DFT results

tetragonal ZrOS (space group P4/nmm) by DFT (PBEsol) -> mean electron mass 0.42 electron masses
CoNi$_{2}$Mn (space group P2/m) by DFT-LDA (remark: doubtful) -> volume 10.0 Å³ per atom
Al3Te4 (space group Fd-3m) by DFT (PBE) -> volume 28.6 Å³ per atom
ordered In$_{0.25}$Al$_{0.75}$N (space group C2/m) by DFT (PBEsol) -> density 4.728 g/cm³, mean distance to the nearest neighbour 1.925 Å, lattice constant a 10.64 Å, lattice constant b 3.394 Å, lattice constant c 10.58 Å, β of the conventional cell 112.3 °
SbFeO$_{3}$ (space group R3m) by DFT (PBE) -> net moment 0.00 μB per atom
Bi4SSe3I4 (space group Pm) by PBE+D3(BJ) (remark: doubtful) -> hole mass (harmonic mean over directions) 0.731 m_e
tetragonal hafnium dioxide, under 12 GPa by GW (G0W0 from PBE) -> calculated band gap 6.27 eV [measured: HfO2 (phase not stated): band gap = 6.0 eV (gate oxide)]
YSc2Ga3N6 (space group P3m1) by DFT-LDA -> hole mass (harmonic mean over directions) 0.635 m_e
Na$_{5}$LiS$_{6}$ (space group Amm2) by DFT (PBEsol) (remark: without LO-TO splitting) -> top optical phonon 475 cm⁻¹
ordered Ge$_{0.125}$Si$_{0.875}$ (space group P$\bar{4}$3m) by PET-OMAD-S (machine-learned potential) (remark: without LO-TO splitting) -> top optical phonon 495 cm⁻¹
K$_{2}$Ca$_{2}$AsBi (space group P4mm) by DFT (PBE) (remark: doubtful) -> hole mass (harmonic mean over directions) 1.821 m_e
ordered Cd$_{0.5}$Zn$_{0.5}$S (space group R3m), at the lattice parameters of CdZnSe$_{2}$ by PBE+D4 -> calculated smallest direct gap 1.029 eV
FeCoCu (space group P3m1) by DFT (PBE) -> density of states within about 0.2 eV of the Fermi level 1.051 states/eV per atom, mean Fermi velocity 2.619 10⁵ m/s, spin polarisation near the Fermi level -55.74 %, largest spin moment on one atom 2.322 μB
GeSi$_{2}$ (space group Cm), under 6 GPa by mBJ (remark: doubtful) -> mean electron mass 0.30 electron masses
PtNi$_{3}$GeSi$_{3}$ (space group Pm) by PET-OMat-S (machine-learned potential) -> energy of formation -0.46 eV per atom
ordered Mg$_{0.5}$Zn$_{0.5}$GeO$_{3}$ (space group R3) by DFT (PBEsol) -> bulk modulus 179 GPa
Sc2Pt3Si2 (space group Pbam), +2.25% biaxial strain in the (010) plane, other dimensions held by PW91 -> density of states within about 0.4 eV of the Fermi level 0.276 states/eV per atom
antiperovskite Gd$_{3}$AlC, (001)-plane biaxial strain: +1%, cell clamped out of plane by DFT (PBE) -> mean distance to the nearest neighbour 2.687 Å, shortest distance from C to its first shell of neighbours 2.469 Å, longest distance from C to its first shell of neighbours 2.494 Å
VWSi$_{4}$ (space group Cmmm), +0.5% uniaxial deformation along [100] by r2SCAN meta-GGA -> volume 13.1 Å³ per atom
ordered ZnSe$_{0.5}$Te$_{0.5}$ (space group R3m), +3% [0001] uniaxial strain, lateral dimensions fixed by DFT (PBEsol) -> energy relative to the unstrained cell 6.759 meV/atom, uniaxial stress, positive in tension 2.969 GPa
ScH$_{2}$F (space group P4/mmm) by DFT (PBE) -> elastic constant C13 8.89 GPa, elastic constant C33 261.8 GPa, elastic constant C44 14.01 GPa, Poisson's ratio (Hill average) 0.291, longitudinal speed of sound in a polycrystal 7.153 km/s, transverse speed of sound in a polycrystal 3.882 km/s
Sr$_{4}$Mn$_{2}$V$_{2}$O$_{9}$ (space group Fmmm) by PBE+U -> lattice constant a 7.662 Å, lattice constant b 8.132 Å, lattice constant c 16.09 Å
Hf$_{3}$Ti$_{2}$NbN$_{6}$ (space group Amm2), +4.5% [100] uniaxial strain, lateral dimensions fixed by r2SCAN meta-GGA -> calculated band gap 0.00 eV
Ge5SiN8 (space group I-4), +2.4% biaxial strain in the (001) plane by DFT (PBEsol) -> energy relative to the unstrained cell 10.44 meV/atom, mean in-plane stress, positive in tension 6.543 GPa